According to r2SCAN+D3(BJ), the (001) facet of Nb2TaO6 in P4_2/mnm, No. 136 (17.5 Å film) has a surface energy of 1.5 J/m2.
At the DFT-PBEsol level, the (100) facet of Bi2Ba4O in I4mm, No. 107 (7.8 Å film) shows a surface energy of 0.6 J/m2.
At the DFT-PBEsol level, the (101) facet of Zn5AgPt4 in P4/mmm, No. 123 (8.4 Å film) shows a surface energy of 1.8 J/m2.
At the DFT-PBEsol level, the (11-20) surface of Ta2NbWC4 in R3m (7.8 Å film) shows a surface energy of 3.3 J/m2.
According to PET-OMat-S (machine-learned potential), the (10-10) facet of InIrNb in P-62m, No. 189 (20.0 Å film) has a surface energy of 1.7 J/m2.
At the DFT-HSE06 level, the (001) facet of PdGeBi in C2/m, No. 12 (15.0 Å film) (remark: doubtful: it includes the strain energy of another functional's geometry) shows a surface energy of 0.6 J/m2.
According to DFT-r2SCAN, the (10-10) facet of InCu2Ba in P6_3/mmc, No. 194 (11.7 Å film) has a surface energy of 0.9 J/m2.
At the HSEsol level, the (110) surface of Ta3Ni2 in I4/mmm (8.9 Å film) (remark: doubtful: it includes the strain energy of another functional's geometry) shows a surface energy of 2.8 J/m2.
At the optB88-vdW level, the (11-20) surface of LaPtPdIn in P-6m2 (6.9 Å film) (remark: doubtful: it includes the strain energy of another functional's geometry) shows a surface energy of 1.2 J/m2.
According to DFT (LDA), the (001) surface of Ru4Ni in Immm (19.6 Å film) (remark: doubtful: it includes the strain energy of another functional's geometry) has a surface energy of 3.2 J/m2.
At the r2SCAN+rVV10 level, the (11-20) surface of Na2LiCoH6 in P-3m1 (7.5 Å film) shows a surface energy of 0.5 J/m2.
At the DFT-r2SCAN level, the (100) facet of Ga2Zr2Hf in P4/mbm, No. 127 (3.6 Å film) shows a surface energy of 2.2 J/m2.
According to DFT-HSE06, the (010) facet of Ba2GeNAs in P2_1/m, No. 11 (4.2 Å film) has a surface energy of 0.4 J/m2.
At the MACE-MPA-0+D3(BJ) (machine-learned potential) level, the (100) surface of In2PAs in Pmn21 (6.3 Å film) shows a surface energy of 0.7 J/m2.
According to DFT-PBEsol, the (010) facet of LaCO in C2/m, No. 12 (4.0 Å film) has a surface energy of 0.8 J/m2.
According to DFT-PBEsol, the (001) facet of BiPtSe in P2_13, No. 198 (12.9 Å film) has a surface energy of 0.5 J/m2.
According to DFT-r2SCAN, the (11-20) facet of In2AgNi2 in P3m1, No. 156 (8.6 Å film) has a surface energy of 1.1 J/m2.
According to DFT-PBEsol, the (001) surface of beta-SbO2 in C2/c (6.5 Å film) has a surface energy of 1.3 J/m2.
At the DFT-HSE06 level, the (11-20) facet of HgCaI2 in R-3m, No. 166 (6.6 Å film) shows a surface energy of 0.2 J/m2.
According to DFT-HSE06, the (110) facet of CuTiHf in I4mm, No. 107 (8.6 Å film) (remark: doubtful: it includes the strain energy of another functional's geometry) has a surface energy of 2.1 J/m2.
According to PET-OMat-S (machine-learned potential), the (110) facet of TlHg in Pm-3m, No. 221 (10.6 Å film) has a surface energy of 0.2 J/m2.
At the HISS level, the (001) facet of NbVO4 in I4_1/a, No. 88 (7.6 Å film) (remark: doubtful: it includes the strain energy of another functional's geometry) shows a surface energy of 0.7 J/m2.
At the DFT-PBEsol level, the (100) facet of Ag5MgCa in I-4m2, No. 119 (10.6 Å film) shows a surface energy of 1.1 J/m2.
At the DFT-PBEsol level, the (100) facet of Ga3Re in P4_2/mnm, No. 136 (6.5 Å film) shows a surface energy of 1.8 J/m2.